DFT results

crystal	case	theory	remark	result
amorphous InGaZnO_x (In/Ga/Zn molar ratio 1/4/1)	O atom (bonded to 2 Ga and 1 Zn; 3.09 Å from the defect) at interstitial H (charge -1; as H on metal; nearest metals Ga at 1.6 Å, Zn at 1.8 Å, Ga at 2.8 Å, Ga at 2.9 Å and Ga at 3.0 Å)	LAK on r²SCAN geometries	such values missed their lab check; a learned potential made the glass; usually not the lowest form at this charge	nuclear quadrupole coupling constant C_Q of ¹⁷O 5.41 MHz
zircon-type hafnium(IV) silicate	iron substitutional on hafnium (FeHf), spin-polarized, total moment 7 μB at charge state +1 and 6 μB at charge state 0, not the lowest-energy structure but a metastable one at charge state 0	HISS	this method missed its lab check	transition level ε(+/0) measured from the VBM 0.95 eV; transition level ε(+/0) measured down from the CBM 7.26 eV